{"formula": "Pb3SnS3Se", "sg": "R3m", "xc": "DFT-LDA", "remark": "doubtful: it includes the strain energy of another functional's geometry", "ΔE_f [eV/atom]": -0.5}
{"formula": "BaCoS2O8", "sg": "C2/m", "case": "neutral He at an interstitial site (He_i), 36-atom cell", "xc": "vdW-DF2", "calculated electronic gap between occupied and empty levels [eV]": 0.771}
{"formula": "Ni3Sn", "sg": "P6_3/mmc", "case": "Li substituting for Sn (Li_Sn), 1 in 6", "xc": "HSE06 hybrid DFT", "substitutional energy [eV]": 1.5}
{"formula": "HgZn3STe3", "sg": "P3m1", "case": "(11-20) surface, 10.6 Å film", "xc": "SevenNet-0 (machine-learned potential)", "surface energy γ [J m⁻²]": 0.1}
{"formula": "NiPd7B4", "sg": "Cm", "xc": "r2SCAN meta-GGA", "Pd–neighbour distance averaged over the 3 closest atoms [Å]": 2.118, "Ni–neighbour distance averaged over the 3 closest atoms [Å]": 1.995}
{"formula": "SrPd2GaSi", "sg": "P4/nmm", "case": "(100) surface, 8.6 Å film", "xc": "DFT-LDA", "remark": "doubtful", "near-Fermi-level density of states (DOS, window half-width ≈ 0.2 eV) [states/eV per atom]": 0.629}
{"formula": "TiAgCuAl9", "sg": "P4mm", "case": "neutral missing Al atom (v_Al) (next to 8 Al, 2 Cu and 2 Ti), 24-atom cell, from the pure elements", "xc": "PET-OMat-S (machine-learned potential)", "defect formation energy [eV]": 1.0}
{"formula": "Cs2CuAuI6(100) surface", "sg": "I4/mmm", "case": "16.1 Å film", "xc": "r2SCAN meta-GGA", "electron affinity (EA) [eV]": 5.0}
{"formula": "K2BaCd2Te4", "sg": "C2/m", "xc": "GGA-PBEsol", "unit-cell parameter a [Å]": 17.72, "b-axis length [Å]": 4.622, "lattice parameter c [Å]": 8.787, "density ρ [g/cm^3]": 4.719, "⟨d_NN⟩ [Å]": 3.042, "β (conventional cell) [deg]": 111.6}
{"formula": "Ca4Sb2N(100) surface", "sg": "I4/mmm", "case": "11.8 Å film", "xc": "HSE06 hybrid DFT", "WF [eV]": 3.8}
{"formula": "Mg2CoWO6", "sg": "R3", "case": "Li substituting for Mg (Li_Mg) (site 1 of 2), 1 in 8", "xc": "MS-PBEl", "calculated electronic gap between occupied and empty levels [eV]": 0.057}
{"formula": "Fe2Al(110) surface", "sg": "I4/mmm", "case": "10.1 Å film", "xc": "HISS", "near-Fermi-level density of states (DOS, window half-width ≈ 0.2 eV) [states/eV per atom]": 0.220, "spin polarisation in the vicinity of the Fermi level [%]": 3.83, "largest atomic spin magnetic moment [Bohr magnetons]": 3.218}
{"formula": "CdZn2S2Te(11-20) surface", "sg": "P3m1", "case": "10.2 Å film", "xc": "WC", "ionisation energy [eV]": 5.3}
{"formula": "In3Te(11-20) surface", "sg": "R-3m", "case": "6.2 Å film", "xc": "HSE06 hybrid DFT", "remark": "doubtful: it includes the strain energy of another functional's geometry", "surface energy γ [J m⁻²]": 0.3}
{"formula": "CaMg2CdSe4", "sg": "I4/mmm", "xc": "PET-MAD-S 1.6 (machine-learned potential)", "ΔE_f [eV/atom]": -1.4}
{"formula": "Ti2TaMn(110) surface", "sg": "P4/mmm", "case": "12.6 Å film", "xc": "r2SCAN meta-GGA", "WF [eV]": 4.5}